Computed values

With r2SCAN meta-GGA, we obtain for indium at the gold position in AuCa₄Ga₃ in Pmm2, orthorhombic (substitution level 1/4) an a-axis lattice constant of 4.177 Å, a unit cell dimension b of 4.409 Å, a c of 11.37 Å, an average bond length at the dopant site (2 nearest neighbors) of 2.763 Å and a relative variation of the volume per atom of 1.294 %.
Calculations on AsCu₃Se₄ in I-42m, tetragonal with r2SCAN meta-GGA yield an a-axis lattice constant of 5.564 Å and a c of 11.07 Å. When AsCu3Se4 (I-42m) is measured, a = 5.57, c = 10.957 Å (tetragonal, sphalerite-like).
With r2SCAN meta-GGA, we obtain for Ba₃Fe₂O₉Ru in P-3m1, trigonal an a-axis lattice constant of 5.640 Å, a c of 6.921 Å, a crystal density of 6.696 g/cm³, a nearest-neighbor distance averaged over all atoms of 2.142 Å and a mean separation ⟨d⟩ between barium and its 12 closest neighbors of 2.822 Å.
With r2SCAN meta-GGA, we obtain for gallium at the nickel position in L12 Ni₃Sn (substitution level 1/24) an a-axis lattice constant of 3.703 Å, an average bond length at the dopant site (12 nearest neighbors) of 2.632 Å and a relative variation of the volume per atom of 1.196 %.